compound  space group  case  method  WF [eV]
Y$_3$Ag$_2$Al$_7$(10$\bar{1}$1) slab  #166  outermost layer Y, subsurface Al  r2SCAN  3.40
Zr$_2$Pd$_2$GaBi(0 0 1) slab  #122  outermost layer 2 Pd, subsurface Zr  r2SCAN  3.81